Compound, Space group, System, Functional, Remark, Result
La4Ba2Sb3O2, I4/mmm, "(101)-oriented surface, 9.7-Å-thick slab", DFT (PBEsol), -, electronic DOS in a window of about ±0.2 eV centered on the Fermi energy 0.688 states/eV per atom
InTa4Se4S4, F-43m, "(001)-oriented surface, 5.2-Å-thick slab", r2SCAN meta-GGA, -, electronic DOS in a window of about ±0.2 eV centered on the Fermi energy 0.810 states/eV per atom
Mg2Zn2Al, P4/mbm, "(100) surface, 9.9 Å film", r2SCAN meta-GGA, -, electronic DOS in a window of about ±0.2 eV centered on the Fermi energy 0.398 states/eV per atom
SnSc4C2Se, P-6m2, -, DFT (PBEsol), -, electronic DOS in a window of about ±0.2 eV centered on the Fermi energy 0.257 states/eV per atom; arithmetic mean of the Voigt and Reuss shear moduli 73.02 GPa; VRH-averaged elastic modulus E 178.7 GPa; C11 210.8 GPa; C12 65.26 GPa; C13 52.21 GPa
NiCaO3, I4/mcm, "(100)-oriented surface, 10.1-Å-thick slab", r2SCAN meta-GGA, doubtful, electronic DOS in a window of about ±0.2 eV centered on the Fermi energy 0.333 states/eV per atom
Ti2Ge, P-62m, "(10-10)-oriented surface, 17.9-Å-thick slab", HSE06 hybrid DFT, -, electronic DOS in a window of about ±0.2 eV centered on the Fermi energy 0.489 states/eV per atom
Zn3Cu2Nb, P4/mmm, "(110)-oriented surface, 6.0-Å-thick slab", r2SCAN+SOC, doubtful, electronic DOS in a window of about ±0.2 eV centered on the Fermi energy 0.666 states/eV per atom
Ni2PtFe, I-4m2, "(100)-oriented surface, 7.3-Å-thick slab", r2SCAN meta-GGA, -, electronic DOS in a window of about ±0.2 eV centered on the Fermi energy 0.796 states/eV per atom; electron spin polarization in an energy window around EF -70.74 %; largest on-site spin moment 3.417 Bohr magnetons
Ba2AuSe, Cmcm, -, vdW-DF3-opt2, -, electronic DOS in a window of about ±0.2 eV centered on the Fermi energy 0.653 states/eV per atom
Al2Ni3Co2, C2/m, "(110)-oriented surface, 9.8-Å-thick slab", r2SCAN meta-GGA, -, electronic DOS in a window of about ±0.2 eV centered on the Fermi energy 0.723 states/eV per atom; electron spin polarization in an energy window around EF -48.48 %; largest on-site spin moment 1.819 Bohr magnetons
Cr7V, I4/mmm, "(100)-oriented surface, 8.0-Å-thick slab", r2SCAN+rVV10, -, electronic DOS in a window of about ±0.2 eV centered on the Fermi energy 0.863 states/eV per atom
Cu2Sr3Ge3, Cmcm, "(010)-oriented surface, 11.4-Å-thick slab", DFT (PBEsol), -, electronic DOS in a window of about ±0.2 eV centered on the Fermi energy 0.731 states/eV per atom
AgAuMg2, Fm-3m, -, DFT (PBEsol), -, electronic DOS in a window of about ±0.2 eV centered on the Fermi energy 0.269 states/eV per atom; ⟨vF⟩ 12.78 10⁵ m/s
Fe4ZnGa, C2/m, "(100) surface, 7.0 Å film", DFT (PBEsol), "doubtful: the cells may differ in a second way, such as a distortion that only some of them made, so their differences needn't come from the stated change", electronic DOS in a window of about ±0.2 eV centered on the Fermi energy 0.893 states/eV per atom; electron spin polarization in an energy window around EF 1.87 %; largest on-site spin moment 1.771 Bohr magnetons
In2Zn4Zr3, C2/m, "(010)-oriented surface, 8.8-Å-thick slab", SG4, -, electronic DOS in a window of about ±0.2 eV centered on the Fermi energy 0.797 states/eV per atom
PtV7, I4/mmm, "(100)-oriented surface, 6.3-Å-thick slab", r2SCAN meta-GGA, -, electronic DOS in a window of about ±0.2 eV centered on the Fermi energy 1.305 states/eV per atom
Bi2PdY, P4/nmm, "(100)-oriented surface, 4.6-Å-thick slab", DFT (PBEsol), doubtful, electronic DOS in a window of about ±0.2 eV centered on the Fermi energy 0.614 states/eV per atom
CoZr3Ge2, Pnma, "(001)-oriented surface, 15.6-Å-thick slab", DFT (PBEsol), -, electronic DOS in a window of about ±0.2 eV centered on the Fermi energy 0.811 states/eV per atom
Pt4Sr3Ge2, C2/m, "(110)-oriented surface, 7.9-Å-thick slab", r2SCAN+D3(BJ), -, electronic DOS in a window of about ±0.2 eV centered on the Fermi energy 0.470 states/eV per atom
Al3PdSr, I4mm, -, mBEEF, -, electronic DOS in a window of about ±0.2 eV centered on the Fermi energy 0.412 states/eV per atom
V4SiSb2, I4/mcm, "(101)-oriented surface, 6.3-Å-thick slab", WC, -, electronic DOS in a window of about ±0.2 eV centered on the Fermi energy 1.038 states/eV per atom
NbWS3Se, Pm, "sheet, 2 layers", r2SCAN+D3(BJ), -, electronic DOS in a window of about ±0.2 eV centered on the Fermi energy 0.403 states/eV per atom
BaPdGe3, -, "(100) film, about 9 Å thick, with Ni for the outermost Pd", HSEsol, doubtful, electronic DOS in a window of about ±0.2 eV centered on the Fermi energy 0.340 states/eV per atom
Y4ScAs5, I4/m, "(100) surface, 9.0 Å film", DFT-LDA, -, electronic DOS in a window of about ±0.2 eV centered on the Fermi energy 0.064 states/eV per atom
Rh3Ta2, Fdd2, "(010)-oriented surface, 9.8-Å-thick slab", r2SCAN+SOC, -, electronic DOS in a window of about ±0.2 eV centered on the Fermi energy 0.888 states/eV per atom
Ti3Ge, Cmcm, "(010) surface, 9.1 Å film", r2SCAN+SOC, -, electronic DOS in a window of about ±0.2 eV centered on the Fermi energy 0.962 states/eV per atom
TiHf2Te6, R-3, "isolated sheet, 1L", r2SCAN+D3(BJ)-ATM+SOC, "doubtful: the k-mesh, or the interpolation on it, may be too coarse", electronic DOS in a window of about ±0.2 eV centered on the Fermi energy 0.374 states/eV per atom
Al2AgSrSi, Imm2, "(010)-oriented surface, 4.4-Å-thick slab", v2-sregTM, -, electronic DOS in a window of about ±0.2 eV centered on the Fermi energy 0.264 states/eV per atom
Al2PdTi3, Cmmm, "(100)-oriented surface, 9.5-Å-thick slab", DFT-LDA, -, electronic DOS in a window of about ±0.2 eV centered on the Fermi energy 1.323 states/eV per atom
Sn4Au2Ni, C2/m, "(110)-oriented surface, 7.7-Å-thick slab", HSE12s, -, electronic DOS in a window of about ±0.2 eV centered on the Fermi energy 0.385 states/eV per atom
Zn2AgAu2Sr, P-3m1, "(11-20)-oriented surface, 8.9-Å-thick slab", r2SCAN meta-GGA, doubtful, electronic DOS in a window of about ±0.2 eV centered on the Fermi energy 0.426 states/eV per atom
RuWO4, Cmmm, -, DFT (PBEsol), -, electronic DOS in a window of about ±0.2 eV centered on the Fermi energy 0.457 states/eV per atom